1. H-covered Si(001)-2×1 with unrebonded SB steps, reaction BCl3(g) + H* → BCl2* + HCl(g) (exchange with a surface group; the two bonds swap partners) at a surface Si atom at a step's edge, periodic surface cell, 4.73 nm²: ωB97M-V//r2SCAN+rVV10 (remark: not checked against measurements) activation barrier relative to the adsorbed state 2.25 eV, ΔE_TS with reactants at infinite separation as reference 1.89 eV, activation energy of the reverse reaction starting from the adsorbed products 1.55 eV, maximum uphill energy along the full pathway through desorption, from any state to any later one 2.25 eV
2. low-cristobalite SiO₂(101) carrying 4.9 single silanol (≡Si–OH) sites per nm², etch step (*O)3SnF + HCl(g) → (*O)2SnClF···*OH (HCl adding across the Sn-O back bond; Sn in place of the reacting Si atom), supercell cross-section 1.63 nm²: HSE06-D3(BJ)//r2SCAN+rVV10 with a CCSD(T) cluster correction (remark: r2SCAN+rVV10 missed its lab check on barriers) activation barrier relative to the adsorbed reactants 0.44 eV, saddle-point energy relative to the separated-reactant asymptote -0.03 eV, E_a (reverse) 0.89 eV
3. (0001) surface of β-Si₃N₄ covered by 6.0 NH₂ and 6.0 NH per nm², reaction N-SiH3* + H → N-SiH2* + H2 (hydrogen abstraction by a radical; following N-H* + SiH3(NiPr2) → N-SiH3* + HNiPr2; the grafted Si is bonded to one NH of the surface), periodic surface cell, 1.50 nm²: r2SCAN+rVV10 (remark: not checked against measurements; no saddle was found) activation energy from the start of the reaction path 0.00 eV, maximum uphill energy along the full pathway through desorption, from any state to any later one 0.05 eV
4. H-terminated Si₀.₅Ge₀.₅(100)-(2×1) with one H per dimer atom, etch step (*Si)2Ge(OH)2 + H2O(g) + H2O(g) → (*Si)Ge(OH)3 + *SiH + H2O(g) (H2O breaking the Ge-Si back bond, with a second H2O as the proton's relay; once the site has reacted with 1 H2O), cleavage of the 2.40 Å bond of the Ge initially coordinated by O at 1.79 and 1.81 Å and Si at 2.40 and 2.41 Å, cell area 1.22 nm²: RPBE//r2SCAN+rVV10 (remark: r2SCAN+rVV10 missed its lab check on barriers; one random arrangement of the alloy) activation barrier relative to the adsorbed reactants 2.50 eV, saddle-point energy relative to the separated-reactant asymptote 2.06 eV, reverse barrier height measured from the adsorbed product state 1.66 eV